First-principles data

We ran r2SCAN+rVV10 on RbZnSb2 [P4/nmm] and found that its volume is 31.7 Å³/atom.

We ran DFT-PBE on TaV$_{3}$B$_{4}$ [Pmm2] and found that its volume is 9.7 Å³/atom.